Within MACE-MPA-0 (machine-learned potential), Si2C3 (I-4m2) is found to have a formation energy of 0.08 eV/atom. Within GGA-PBEsol, ordered Si$_{0.5}$Ge$_{0.25}$Sn$_{0.25}$ (P-4m2, #115) is found to have a formation energy of 0.11 eV/atom. Within PET-MAD-S 1.6 (machine-learned potential), YNaSTe (R3m, #160) is found to have a formation energy of -1.81 eV/atom. LaY2In (Pmm2) was studied in MS-PBEl (remark: doubtful: it includes the strain energy of another functional's geometry), where its formation energy equals -0.24 eV/atom.